Calculated properties

RuP₄H₄ in #20; DFT (r2SCAN); volumetric mass density 3.52 g/cm³; signed distance to the hull of all other phases (positive above) 22 meV/atom; cohesive energy of the solid 3.51 eV atom⁻¹
KScSiO₄ in #82; DFT (r2SCAN); calculated smallest direct band-gap energy E_g,dir 5.04 eV
La2Sc3Ta4N11 in C2/m; DFT (PBE); average volume per atom 12 Å³ per atom
Si(BO₃)Cl in #147; vdW-DF-cx; average volume per atom 18 Å³ per atom
BaCa₂Cd₄Zn₂ in #74; DFT (r2SCAN); volumetric mass density 5.61 g/cm³; cohesive energy of the solid 1.80 eV atom⁻¹; density of states at the Fermi level 0.56 per eV per atom
LuOF in #164, NSP calculation; HSE06+D3; calculated band-gap energy 6.5 eV
CuSbF₅ in #4; DFT (PBEsol); bandwidth of the frontier d states 1.35 eV; largest transfer integral within the frontier d-band manifold 0.173 eV; dimensionality of the strong-hopping network 2; frontier d-level spread 0.00 eV
Cs₃Y₂Sb₃ in #59; hybrid DFT (HSE06); calculated band-gap energy 1.2 eV
FeInIrO6 in P3; r²SCAN+U; volumetric mass density 7.48 g/cm³; signed distance to the hull of all other phases (positive above) 97 meV/atom
Cs₂AuSn₂ in #82; DFT (PBE); average volume per atom 46 Å³ per atom
PtSnS in Pca21; DFT (r2SCAN); G 68 GPa; modulus of elasticity 172 GPa
Ba₂TiReO₆ in #186; DFT (r2SCAN); volumetric mass density 7.25 g/cm³; signed distance to the hull of all other phases (positive above) 42 meV/atom; cohesive energy of the solid 6.17 eV atom⁻¹